Simulation summary

Task: estimate the ωB97M-V//ωB97X-D3(BJ) result for the gas-phase ion-pair formation e⁻ + GaCl(OH)2 → GaCl(OH)⁺ + OH⁻ + e⁻ (remark: not checked against measurements).
Answer: thermochemical threshold energy at 0 K 10.49 eV

Task: estimate the PBE0-D3(BJ)//ωB97X-D3(BJ) result for the gas-phase dissociative ionization e⁻ + MoCl4(NMe2) → MoCl4⁺ + NMe2 + 2 e⁻ (remark: not checked against measurements).
Answer: thermochemical threshold energy at 0 K 10.52 eV